With HSE06 hybrid DFT, we obtain for the (Zn_Si–Ge_Si) defect complex in silicon (charge +1, spin 3/2, about C3v symmetry, nucleus: Si with 4 Si at 2.36 Å, 5.95 Å from the atom with the most spin, mean of 6 alike) (remark: the ground state is unsure; probably depends on the cell's size; sensitive to the k-mesh; the isotropic part lacks core polarization) a weakest principal silicon-29 hyperfine coupling of -0.91 MHz, a middle principal silicon-29 HFC value by magnitude of -0.93 MHz and a ²⁹Si HF tensor principal value A_ii (largest in magnitude) of -5.78 MHz.